| Formula | Symmetry | System | Functional | Remark | Solute–vacancy binding enthalpy at 0 K (positive when the pair is bound) [eV] |
|---|---|---|---|---|---|
| Ti2CN | I41/amd | V migration by the vacancy mechanism, an ordered alloy, on Ti's site, paired with a vacancy of Ti | optB86b-vdW on r²SCAN geometries | not checked against measurements | 0.17 |